{"formula": "Nb5Ge3", "sg": "Fmmm", "case": "neutral Nb vacancy (4-fold site), 32-atom cell", "xc": "PBE", "electronic DOS in a window of about ±0.4 eV centered on the Fermi energy [states/eV per atom]": 0.449}
{"formula": "Sc₂AlN₃", "sg": "Cmc2₁", "case": "(100)-oriented surface, thickness t = 16.0 Å", "xc": "LDA", "electron affinity χ [eV]": 2.1}